Computed values

Formula, Space group, Theory, Remark, Result
TiHg, P4/mmm, r²SCAN, -, modulus of rigidity 52.3 GPa; Young's modulus E 136 GPa; Poisson's coefficient ν 0.30; mass per unit volume 11.1 g/cm³; hydrostatic bulk modulus 113 GPa; Ranganathan–Ostoja-Starzewski anisotropy index 1.1
C12H8CdN4O2, P2_1/c, r2SCAN+rVV10, -, NN C–H separation 1.08 Å; NN C–O separation 1.27 Å; NN C–N separation 1.33 Å; dNN(C–C) 1.38 Å; NN Cd–N separation 2.30 Å
AuCu4U, F-43m, r²SCAN, -, ΔEf -0.14 eV per atom
HfAgF6, Fm-3m, r²SCAN, -, rate of change of the band gap with pressure -19.9 meV/GPa; calculated V(dE_g/dV) 1.40 eV; calculated logarithmic volume derivative of the minimum direct bandgap 1.13 eV; logarithmic derivative of the magnetic moment with respect to volume 0.00; hydrostatic bulk modulus 70.7 GPa
W6Fe6C, Fd-3m, r²SCAN, -, bulk modulus B 265 GPa
Cr2NdRbO8, P-3m1, r2SCAN shifted to the HSE06 gap, -, ordinary refractive index at 589 nm 1.92; refractive index along the c axis at 589 nm 1.96
ErHP4O12, P2_1/c, HSE06, 4f levels left out, calculated minimum direct band gap 7.74 eV
ordered Sr0.5Ca0.5SbAs, Pm, r2SCAN+rVV10, -, real part of the dielectric function at 633 nm -7.6; imaginary part of the relative permittivity at 633 nm 14
Tl2Ba2CaCu2O8, I4/mmm, r2SCAN+U, -, average Bader volume of Tl 20.2 Å^3; average Bader volume of Ba 24.3 Å^3; average Bader volume of Ca 11.2 Å^3; average Bader volume of Cu 10.6 Å^3; average Bader volume of O 13.7 Å^3
Zn6Zr5Mg, Immm, r²SCAN, -, "absorption cross section per particle volume (C_abs/V) for a small sphere immersed in water, 400 to 700 nm 14 μm²/μm³; absorption cross section per particle volume (C_abs/V) for a small sphere immersed in water, 700 to 1350 nm 4.3 μm²/μm³"
Ir5V3, Amm2, r²SCAN, -, avg. Bader charge (V) 1.25 e; avg. Bader charge (Ir) -0.75 e
Al6AuTb2Si4, R-3m, r²SCAN, -, wavelength of the reflectance dip 480 nm; R at the reflectance dip 47 %